DFT results

Compound  Symmetry  Case  Functional  Lowest optical phonon at the zone centre (negative if imaginary) [cm⁻¹]
ScCsMo₂O₈ (scandium cesium molybdenum oxide)  P3̄m1, trigonal  -  MACE-MPA-0 (machine-learned potential)  26.42
CsNbCl6  R-3m  -  PET-MAD-S 1.6 (machine-learned potential)  -28.94
As5 In6 Sb1  P3m1, trigonal  -  MACE-MPA-0+D3(BJ) (machine-learned potential)  22.45
ordered Ta₀.₅Nb₀.₅W₃  P4/mmm, tetragonal  -  PET-MAD-S 1.6 (machine-learned potential)  118.4
S1 Se1 Sn1 Zn1  R3m, rhombohedral  -  LDA  27.44
Li₂SrCrO₄ (lithium strontium chromium oxide)  I4̄2m, tetragonal  -  PBEsol  174.3
ZrB₁₂ (zirconium boride)  Fm3̄m, cubic  biaxially strained by +1.2% in the (111) plane  r2SCAN  187.2
Pb₂HfZrO₆ (lead hafnium zirconium oxide)  Fm3̄m, cubic  -  PBEsol  -178.3
LaZrNO2  Pmma  -  MACE-MPA-0 (machine-learned potential)  -229.4
Ge6 Se5  C2/m, monoclinic  -  MACE-MPA-0 (machine-learned potential)  -38.06
Al3 In4 N6 Sb1  R3m, rhombohedral  -  PET-OMAD-S (machine-learned potential)  18.07
Ga1 Ge1 Sb1  P3̄m1, trigonal  -  PET-MAD-S 1.6 (machine-learned potential)  43.54